When Ir4Cd4AlB (C2/m) is calculated with r²SCAN, the calculated VBM–CBM gap is 0.0 eV.

When PtAg4Sn (C2/m) is calculated with HSE06, the compression modulus is 107 GPa.

We ran r²SCAN on MnIn (P6/mmm) (-1% uniaxial strain along [11-20]) and found that its magnetization M is 1.8 μB per atom.

We ran AM05 on Al3PAs2 (P3m1) and found that its electron effective mass is 0.39 mₑ.

We ran vdW-DF3-opt1 on Zn3Sc2Os (P4/mmm) and found that its volume per atom is 16 Å3/atom.

When chalcopyrite CuGaSe2 (I-42d) is calculated with GGA-PBEsol, the formation energy from the elements is -0.5 eV/atom. In experiments on CuGaSe2 (I-42d), the formation enthalpy is -316.6 kJ/mol.

We ran r²SCAN on Cd3Hg3S2Se4 (P1) and found that its Hg–neighbour distance averaged over the 4 closest atoms is 2.647 Å.

When YSc2Cu3O6 (C2/m) is calculated with AM05, the volume per atom is 13 Å3/atom.